B₆O₁₂SeZn₄ (space group I-43m); DFT-r2SCAN; largest shear thickness coupling k2: 0.0 %; largest clamped film e31f: 0.05 C/m²; largest harvesting figure: 0 GPa
MgBe2Te3 (space group Cc); r2SCAN+rVV10 and r2SCAN; largest shear thickness coupling k2: 0.1 %; largest clamped film e31f: 0.06 C/m²; largest harvesting figure: 0.1 GPa
barium strontium bismuth oxide BaSr₃Bi₂O (space group I4mm); r2SCAN+rVV10 and r2SCAN; largest shear thickness coupling k2: 6.8 %; largest clamped film e31f: 0.49 C/m²; largest harvesting figure: 1.4 GPa
LaAgMo2O8 (space group I-4); DFT-r2SCAN; largest shear thickness coupling k2: 2.0 %; largest clamped film e31f: 0.37 C/m²; largest harvesting figure: 1.2 GPa
indium niobate (space group Pnc2); DFT-r2SCAN; largest shear thickness coupling k2: 23.1 %; largest clamped film e31f: 1.94 C/m²; largest harvesting figure: 17.9 GPa
AsBe₂Ge₂P₃ (space group C2); DFT-r2SCAN; largest shear thickness coupling k2: 0.3 %; largest clamped film e31f: 0.18 C/m²; largest harvesting figure: 0.3 GPa
AgAlTeSe (space group Cc); r2SCAN+rVV10 and r2SCAN; largest shear thickness coupling k2: 2.6 %; largest clamped film e31f: 0.24 C/m²; largest harvesting figure: 0.7 GPa
silver aluminum disulfide (space group Pna2₁); DFT-r2SCAN; largest shear thickness coupling k2: 3.3 %; largest clamped film e31f: 0.35 C/m²; largest harvesting figure: 1.8 GPa
LaPSeSr (space group R3m); r2SCAN+rVV10 and r2SCAN; largest shear thickness coupling k2: 0.6 %; largest clamped film e31f: 0.22 C/m²; largest harvesting figure: 0.32 GPa
silver metagermanate (space group Cmc2₁); DFT-r2SCAN; largest shear thickness coupling k2: 13.7 %; largest clamped film e31f: 1.29 C/m²; largest harvesting figure: 8.4 GPa
Ga₂S₂Te₂Zn (space group P1); r2SCAN+rVV10 and r2SCAN; largest shear thickness coupling k2: 0.6 %; largest clamped film e31f: 0.11 C/m²; largest harvesting figure: 0.14 GPa
KPrSe₄Si (space group P2₁); r2SCAN+rVV10 and r2SCAN; largest shear thickness coupling k2: 2.3 %; largest clamped film e31f: 0.22 C/m²; largest harvesting figure: 0.59 GPa
indium aluminum vanadium fluoride InAlVF₆ (space group P312); r2SCAN+U and HSE06; largest shear thickness coupling k2: 1.2 %; largest clamped film e31f: 0.19 C/m²; largest harvesting figure: 0.55 GPa
mercury beryllium telluride HgBeTe₂ (space group Pmc2₁); r2SCAN+rVV10 and r2SCAN; largest shear thickness coupling k2: 0.4 %; largest clamped film e31f: 0.11 C/m²; largest harvesting figure: 0.11 GPa
zinc beryllium telluride Zn₃BeTe₄ (space group P-43m); r2SCAN+rVV10 and r2SCAN; largest shear thickness coupling k2: 0.2 %; largest clamped film e31f: 0.08 C/m²; largest harvesting figure: 0.1 GPa
SrCaSn2O6 (space group Pmc21); DFT-r2SCAN; largest shear thickness coupling k2: 0.3 %; largest clamped film e31f: 0.21 C/m²; largest harvesting figure: 0.32 GPa
ZnNiFeF6 (space group P42nm); r2SCAN+U and HSE06; largest shear thickness coupling k2: 0.0 %; largest clamped film e31f: 0.01 C/m²; largest harvesting figure: 0 GPa
Cu3PSe4 (space group Pmn21); DFT-r2SCAN; largest shear thickness coupling k2: 0.1 %; largest clamped film e31f: 0.08 C/m²; largest harvesting figure: 0.1 GPa
Cd₄OS₃ (space group Pmn2₁); DFT-r2SCAN; largest shear thickness coupling k2: 9.1 %; largest clamped film e31f: 0.68 C/m²; largest harvesting figure: 4.8 GPa
bismuth aluminum oxide BiAlO₃ (space group Pmc2₁); DFT-r2SCAN; largest shear thickness coupling k2: 40.0 %; largest clamped film e31f: 2.61 C/m²; largest harvesting figure: 18.5 GPa
B₃Cd₅ClO₉ (space group Cm); DFT-r2SCAN; largest shear thickness coupling k2: 12.5 %; largest clamped film e31f: 1.63 C/m²; largest harvesting figure: 20.2 GPa
BaMoO₆Sb (space group P312); r2SCAN+U and HSE06; largest shear thickness coupling k2: 0.0 %; largest clamped film e31f: 0.09 C/m²; largest harvesting figure: 0.07 GPa
half-Heusler BiRhZr; DFT-r2SCAN; largest shear thickness coupling k2: 2.8 %; largest clamped film e31f: 0.71 C/m²; largest harvesting figure: 2.3 GPa
FNSi (space group Pmn2₁); r2SCAN+rVV10 and r2SCAN; largest shear thickness coupling k2: 0.3 %; largest clamped film e31f: 0.12 C/m²; largest harvesting figure: 0.28 GPa
InSbSe (space group Cm); r2SCAN+rVV10 and r2SCAN; largest shear thickness coupling k2: 1.5 %; largest clamped film e31f: 0.10 C/m²; largest harvesting figure: 0.1 GPa
CuPt-ordered In2AsP (space group R3m); r2SCAN+rVV10 and r2SCAN; largest shear thickness coupling k2: 0.0 %; largest clamped film e31f: 0.02 C/m²; largest harvesting figure: 0 GPa
platinum tin selenide PtSnSe (space group P2₁3); DFT-r2SCAN; largest shear thickness coupling k2: 0.0 %; largest clamped film e31f: 0.06 C/m²; largest harvesting figure: 0.01 GPa
calcium zinc tungsten nitride CaZn₂WN₄ (space group Pmn2₁); DFT-r2SCAN; largest shear thickness coupling k2: 6.7 %; largest clamped film e31f: 0.93 C/m²; largest harvesting figure: 7.5 GPa
zinc-blende ZnS (space group F-43m); DFT-r2SCAN; largest shear thickness coupling k2: 0.4 %; largest clamped film e31f: 0.13 C/m²; largest harvesting figure: 0.2 GPa
titanium platinum bismuth antimonide Ti₃Pt₄Bi₂Sb₂ (space group I-42m); DFT-r2SCAN; largest shear thickness coupling k2: 1.2 %; largest clamped film e31f: 0.42 C/m²; largest harvesting figure: 0.8 GPa
barium molybdenum oxide Ba₅Mo₂O₁₀ (space group Cc); r2SCAN+U and PBEsol+U; largest shear thickness coupling k2: 5.7 %; largest clamped film e31f: 1.06 C/m²; largest harvesting figure: 4.7 GPa
GaNbO4 (space group Pnc2); DFT-r2SCAN; largest shear thickness coupling k2: 14.7 %; largest clamped film e31f: 2.02 C/m²; largest harvesting figure: 17.1 GPa